Simulation summary

Formula  Symmetry  Method  Result
Al4Ce  I4/mmm, tetragonal  r²SCAN  average volume per atom 20.6 Å^3/atom
PaCaLi2F8  I-4, tetragonal  r²SCAN  magnitude of the Pa spin magnetic moment with spin-orbit coupling 0.75 μB; net spin magnetisation including spin-orbit coupling 0.93 μB per formula unit
In2Ag9Mg  P4/mmm, tetragonal  r²SCAN  bulk resistivity times mean free path along the axis where the product is largest 13.8 ×10⁻¹⁶ Ω m²
Sr2BaF8  Cm, monoclinic  r²SCAN  energy separation to the next valence band of the same spin 0.00 eV; depth of the opposite-spin valence-band top below the VBM 0.04 eV